reaction Ni(tmeda)Cl2(g) + 1/2 CH3OH(g) → Ni(s) + tmeda(g) + 1/2 CO(g) + 2 HCl(g), tmeda: tetramethylethylenediamine by RPBE//rev-vdW-DF2 (remark: this method missed its lab check, putting depositions too far uphill) => electronic energy change of the reaction, ΔE 1.04 eV, Gibbs reaction energy at 200 °C, all gases at 1 bar each -0.77 eV, Gibbs reaction energy at 300 °C, all gases at 1 bar each -1.08 eV, Gibbs reaction energy at 400 °C, all gases at 1 bar each -1.39 eV